Simulation summary

Ti$_5$In$_2$Bi in I4/mmm, #139, indium-site cadmium, 1 in 8 by PET-OMAD-S (machine-learned potential) → substitution energy 0.20 eV
Ir$_2$CoNiAl$_4$ in P4/mmm, #123, nickel-site iron, 1 in 4 by DFT-r2SCAN → substitution energy 0.78 eV
Y$_3$Ag$_2$Al$_7$ in C2/m, #12, aluminum-site lead (6-fold site), 1 in 21 by DFT-HSE06 → substitution energy 1.13 eV
corundum-type Ti$_2$O$_3$, titanium-site lead, 1 in 16 by DFT-r2SCAN → substitution energy 5.82 eV
Mn$_2$CoAl in P4mm, #99, cobalt-site rhodium, 1 in 8 by PET-OMat-S (machine-learned potential) → substitution energy -0.43 eV
Rb$_2$NbF$_6$ in P$\bar{3}$m1, #164, fluorine-site oxygen, 1 in 18 by DFT-r2SCAN (remark: doubtful: the cells may differ in a second way, such as a distortion that only some of them made, so their differences needn't come from the stated change) → substitution energy -1.00 eV
HHgOF in P2$_1$2$_1$2$_1$, #19, mercury-site zinc, 1 in 8 by PET-OMAD-S+D3(BJ) (machine-learned potential) → substitution energy -2.13 eV
andalusite (Al$_2$SiO$_5$), aluminum-site lead (5-fold site), 1 in 8 by r²SCAN+rVV10 → substitution energy 8.63 eV
Ag$_5$Cu in P$\bar{3}$m1, #164, copper-site lithium, 1 in 4 by DFT-r2SCAN → substitution energy -0.70 eV
LaRhBN in P4/nmm, #129, lanthanum-site yttrium, 1 in 8 by DFT-r2SCAN → substitution energy -0.05 eV
2H β-GaSe, selenium-site tantalum, 1 in 16 by rVV10 (remark: doubtful: the cell isn't fully relaxed) → substitution energy 4.78 eV
Zn$_7$S$_4$Se$_3$ in R3, #146, selenium-site iodine, 1 in 6 by AM05 (remark: doubtful: it includes the strain energy of another functional's geometry) → substitution energy 2.29 eV